Compound & Space group & Case & Functional & Remark & Result \\
\hline
Sr2SnO4 & P42/ncm & Cd substituting for Sr, 1 in 8 & LAK & doubtful: it includes the strain energy of another functional's geometry & substitution energy 3.97 eV \\
Ti3Ga & Pm-3n & neutral H interstitial, 32-atom cell & DFT-r2SCAN & - & density of states within about 0.4 eV of the Fermi level 1.221 states/eV per atom \\